Calculated properties

amorphous In-Ga-Zn oxide (In:Ga:Zn = 3:2:1), O atom (bonded to 3 In and 1 Zn; 3.85 Å from the defect) at an O vacancy holding one H (charge -1; as H on metal; the missing O was bonded to 4 In; nearest metals In at 1.9 Å, In at 2.1 Å, In at 2.4 Å, In at 2.9 Å and Ga at 3.5 Å) | LAK on r2SCAN geometries (remark: such values missed their lab check; a learned potential made the glass; it may ionize in a larger cell; metals trap two of the electrons, and in HSE06 such forms are almost never as stable as charge +1) | quadrupole coupling C_Q of ¹⁷O 3.06 MHz
reaction of Si(OCH3)4 with CH3SH to form Si(OCH3)3(SCH3) and CH3OH in the gas phase | ωB97X-D3(BJ) | activation entropy at 298 K and 1 bar (from separated reactants, singlet path) -186.9 J/(mol K) | zero-point contribution to the activation enthalpy (from separated reactants, singlet path) 4.9 kJ/mol
interstitial O near the interfaces of HfO2 on an interfacial SiO2 layer on Si(001), 0.6 Å into the Si from interface 1, the upper (001) face of Si against SiO2, bonded to 2 Si at charge 0, bonded to 2 Si at charge -2 | HSE06 hybrid DFT (remark: one site in one model; its rebonding leaves an atom further out short of a bond; its depth differs with its charge) | length of the O atom's shortest bond, to Si (charge state -1) 1.636 Å | intrinsic atomic orbital (IAO) charge of the O atom (charge state -1) -0.94 e | largest Hirshfeld spin of one atom, on Si (charge state -1) 0.41 μB
(010)-oriented 180° domain boundary in polar orthorhombic Hf0.750Ce0.250O2, space group Pca2_1, with the tetragonal pattern reversed and the polar layers in register, which is locally Pbca, one random arrangement of 168 sites | HSE06 on r2SCAN+rVV10 geometries (remark: not checked against measurements) | wall energy 6 mJ/m²
amorphous In-Ga-Zn oxide (In:Ga:Zn = 1:1:2), In atom (bonded to 6 O; 3.74 Å from the defect) at interstitial H (charge -1; as H on metal; nearest metals Zn at 1.6 Å, In at 1.9 Å, Ga at 2.5 Å, Ga at 3.0 Å and Ga at 3.4 Å) | HSE06 on r2SCAN geometries (remark: such values missed their lab check, which had only other elements; a learned potential made the glass; usually not the lowest form at this charge; includes a lasting rearrangement of the glass) | quadrupole coupling C_Q of ¹¹⁵In 141 MHz
2H-MoSe2 (P63/mmc) with Cl on 1.56% of the Se sites (5.0×10²⁰ cm⁻³), bulk layered crystal, periodic array of neutral dopants, at the undoped r2SCAN+rVV10 lattice, site symmetry 3m, no spin-orbit coupling | LAK on r2SCAN+rVV10 geometries (remark: not checked against measurements; another form is close in energy, and other methods may prefer it; the mass is rough, as the band is strongly mixed) | band velocity relative to the undoped band's (corrected for the array's band folding, at the Fermi surface) 0.89
α-GaN, (Mn_Ga + V_Ga) complex, charge +2, spin 5/2, about Cs symmetry, nucleus: N with 3 Ga at 1.93 Å, 3.89 Å from the atom with the most spin, mean of 2 alike | HSE06 hybrid DFT (remark: a state with opposed spins is lower; the ground state is unsure) | net p spin on the atom (in its PAW sphere) 0.552 electrons
product complex of the gas-phase protolysis Cu(P(CH3)3)Cp + HCOOH → Cu(P(CH3)3)(HCOO) + CpH, singlet | PBE0-D3(BJ)//ωB97X-D3(BJ) (remark: not checked against measurements) | enthalpy at 298 K relative to the separated reactants -48.4 kJ/mol
3C-GaP, Cr_Ga, charge 0, spin 3/2, about C3v symmetry, nucleus: P with 4 Ga at 2.36 to 2.37 Å, 5.93 Å from the atom with the most spin, mean of 6 alike | HSE06 hybrid DFT | net spin on the atom (in its Voronoi cell) -0.012 electrons | net s spin on the atom (in its PAW sphere) -0.001 electrons | net p spin on the atom (in its PAW sphere) -0.008 electrons
O dangling bond (backed by one Al) with added H near the interface of amorphous Al2O3 on monolayer MoS2, 0.3 Å into the amorphous Al2O3 from interface 2 | HSE06+D3(BJ) (remark: one site in one model; includes a wider rearrangement of the stack; a lower structure may be missing; not checked against measurements) | binding energy (positive if bound) relative to interstitial H 6.5 Å into the amorphous Al2O3 (Fermi level at mid-gap of monolayer MoS2) 1.07 eV
tetragonal IrO2 (space group P42/mnm, No. 136), La_Ir | PBEsol on r2SCAN geometries (remark: not checked against measurements) | solution energy (against bulk La and bulk Ir) -3.68 eV
Rh(100) + 0.9 S/nm² (adsorbed on the bare surface), 1.15 nm² cell | r2SCAN+rVV10 (remark: its electronic state is in doubt) | number of broken back bonds in the cell 0
clean RuAl(110), ordered monolayer of the thiol C11H24OS (R-SH → RS* + ½ H2, R = 11-hydroxyundecyl), 3.19 molecules per nm², 2 per cell | rev-vdW-DF2 (remark: this kind of calculation missed its lab check; r2SCAN+rVV10's magnetism here may be an artefact) | monolayer thickness (from the uncoated surface's top atom to the molecules', not counting H) 10.0 Å
gaseous InH2(NEt2), name: (diethylamido)dihydridoindium | binary-encounter-Bethe (BEB) theory on G0W0 levels//ωB97X-D3(BJ) (remark: not checked against measurements) | electron energy at the peak of the ionization cross section 73 eV
amorphous In-Ga oxide (In:Ga = 1:1), O atom (bonded to 2 In and 2 Ga at 1.87 to 2.33 Å), defect-free, quenched sample 7 | HSE06 on r2SCAN geometries (remark: such values missed their lab check; a learned potential made the glass) | quadrupole coupling C_Q of ¹⁷O 3.72 MHz
cubic Al2Au (space group Fm-3m, No. 225), freestanding 1.73-nm-thick (111)-oriented thin film, 15 atomic layers, both faces Al-terminated and cut 0.87 Å above the next Au layer | RPBE on rescaled r2SCAN geometries (remark: not checked against measurements) | excess energy over the bulk crystal (0 K) 0.126 eV/atom | excess energy per nominal surface area (0 K) 0.94 J/m²